r²SCAN on r²SCAN+rVV10 geometries gives an unsupported (101) nanosheet comprising 6 cationic layers of t-HfO₂ (P42/nmc) (indexed on a 3.6 × 3.6 × 5.2 Å cell, bare, doped with 2 Al for Hf and 1 O vacancy per 45 Å² cell, dopants in the second cation layer) (remark: the same calculation in r2SCAN+rVV10 missed its lab check; the doped film is only metastable; the doped film is only metastable with the dopants in the middle) an Al segregation energy with respect to the middle of the slab (negative values favor segregation) of -0.560 eV per Al.